Calculated properties

r2SCAN meta-GGA predicts that Ge2 Mg2 Ni1 Rh1 (space group Ibam, orthorhombic) has an electronic density of states at the Fermi level N(EF) of 0.54 per eV per atom.
r2SCAN meta-GGA gives Au2 Zn5 (space group C2/c, monoclinic) an absorption cross section per particle volume (C_abs/V) for a small sphere immersed in water, 400 to 700 nm of 14 μm²/μm³ and an absorption cross section per particle volume (C_abs/V) for a small sphere immersed in water, 700 to 1350 nm of 2.0 μm²/μm³.